DFT results

crystal	symmetry	case	functional	remark	¹³C Fermi contact term a [MHz]	dipolar ¹³C hyperfine coupling constant T (A∥ = a<sub>iso</sub> + 2T) [MHz]
4H-SiC	P6<sub>3</sub>mc, no. 186	Al<sub>Si</sub> center, 4H polytype, charge 0, spin 1/2, on the hexagonal site of Si, about C1 symmetry, nucleus: C with 3 Si at 1.85 to 1.86 Å and 1 Al at 2.01 Å, with the most spin	HSE06	the cell is far too small for this state; sensitive to the k-mesh; rough, as it's sensitive to the k-mesh	9.29	12.0